Calculated properties

* ZnO (P3m1, no. 156), ε_biax = +3.6% in the (0001) plane, all other strains zero: DFT-HSE06 R(589 nm) 12.75 %, refractive index n (λ = 589 nm) 2.111, optical extinction coefficient at a wavelength of 589 nm 0.001, refractive index n (λ = 193 nm) 1.903, optical extinction coefficient at a wavelength of 193 nm 0.388 [experiment: unstrained ZnO (P63mc): refractive index 1.99 (at 589 nm)]
* Ge2Sn2STe3 (P4/mmm, no. 123): DFT-PBEsol R(589 nm) 73.32 %, refractive index n (λ = 589 nm) 3.418, optical extinction coefficient at a wavelength of 589 nm 5.633, refractive index n (λ = 193 nm) 1.409, optical extinction coefficient at a wavelength of 193 nm 2.052